First-principles data

PBEsol predicts that Ca1 Ga2 Ge1 Pd1 (space group I4mm, tetragonal) has a bulk modulus B0 of 79 GPa. PET-OMat-S+D3(BJ) (machine-learned potential) gives lithium metathioborate (LiBS2) (space group I-42d, tetragonal) an E_f of -0.94 eV atom⁻¹. HSE06 predicts that Nb5Bi (space group Cmmm) has a volume per atom of 18.7 Å³ per atom. PBEsol gives Ag2 Cd1 Ge1 Se3 Te1 (space group Cm, monoclinic) (biaxial ε∥ = +0.8%, (010) plane) a strain energy Es of 0.811 meV/atom and an avg. in-plane stress (+ = tension) of 0.602 GPa.